First-principles data

* Ru4TiHf3 in Pmmm, Mössbauer hyperfine parameters of 99Ru: r²SCAN mean IS (vs. metallic Ru) -0.07 mm/s
* Ru5V4Nb in P4/mmm, Mössbauer hyperfine parameters of 99Ru: r²SCAN mean IS (vs. metallic Ru) 0.09 mm/s
* InRu5V4 in P4/mmm, Mössbauer hyperfine parameters of 99Ru: r²SCAN mean IS (vs. metallic Ru) -0.05 mm/s
* Ru3Pu5 in I4/mcm, Mössbauer hyperfine parameters of 99Ru: r²SCAN mean IS (vs. metallic Ru) 0.21 mm/s
* Ru4Nb3Ta in P4/mmm, Mössbauer hyperfine parameters of 99Ru: r²SCAN mean IS (vs. metallic Ru) 0.03 mm/s
* ZrV2Ru3 in P4/mmm, 99Ru Mössbauer spectrum: r²SCAN mean IS (vs. metallic Ru) 0.08 mm/s
* Ru4MnTi3 in P4/mmm, Mössbauer hyperfine parameters of 99Ru: r²SCAN mean IS (vs. metallic Ru) -0.03 mm/s
* Al16Ru7Zr6 in Fm-3m, Mössbauer hyperfine parameters of 99Ru: r²SCAN mean IS (vs. metallic Ru) -0.16 mm/s
* Al4Ru5Ge in P4/mmm, Mössbauer hyperfine parameters of 99Ru: r²SCAN mean IS (vs. metallic Ru) -0.44 mm/s
* RhRu3La2Ge4 in P-4m2, Mössbauer hyperfine parameters of 99Ru: r²SCAN mean IS (vs. metallic Ru) -0.46 mm/s
* Ti3Ru4Ga in Pmmm, 99Ru Mössbauer spectrum: r²SCAN mean IS (vs. metallic Ru) -0.14 mm/s
* Ru6Ta5Zr in P2/m, Mössbauer hyperfine parameters of 99Ru: r²SCAN mean IS (vs. metallic Ru) -0.02 mm/s
* MnRu4Al3 in Pmmm, 99Ru Mössbauer spectrum: r²SCAN mean IS (vs. metallic Ru) -0.32 mm/s
* Ga5Ru4Co in P4/mmm, Mössbauer hyperfine parameters of 99Ru: r²SCAN mean IS (vs. metallic Ru) -0.58 mm/s
* Ru5WSi4 in P4/mmm, Mössbauer hyperfine parameters of 99Ru: r²SCAN mean IS (vs. metallic Ru) -0.34 mm/s
* Ru3V in Pmm2, Mössbauer hyperfine parameters of 99Ru: r²SCAN mean IS (vs. metallic Ru) 0.08 mm/s
* Ru5V2As in Pbam, Mössbauer hyperfine parameters of 99Ru: r²SCAN mean IS (vs. metallic Ru) -0.15 mm/s
* V2FeRuAs2 in Pm, 99Ru Mössbauer spectrum: r²SCAN mean IS (vs. metallic Ru) -0.13 mm/s
* Y4Ru3Ag in P4/mmm, 99Ru Mössbauer spectrum: r²SCAN mean IS (vs. metallic Ru) -0.15 mm/s